Calculated properties

Within HISS, the (001) surface of LaVO4 [I41/a] (5.9 Å film) is found to have an ionization energy of 8.50 eV.

A (100)-oriented film of FeIr<sub>2</sub>Pt (about 8 Å thick, with Mn for the outermost Fe) was studied in DFT-r2SCAN, where its calculated band gap equals 0.00 eV.

Within MACE-MPA-0 (machine-learned potential), substitutional ruthenium on the osmium site (Ru<sub>Os</sub>) in alpha-osmium tetraphosphide (1 in 6) is found to have a substitution energy of -0.26 eV.

A neutral aluminum antisite on the cobalt site (Al<sub>Co</sub>) in CoAl<sub>3</sub> [P4<sub>2</sub>/mnm] (32-atom cell, Al-rich) was studied in DFT-HSE06 (remark: doubtful: it includes the strain energy of another functional's geometry), where its formation energy equals 1.98 eV.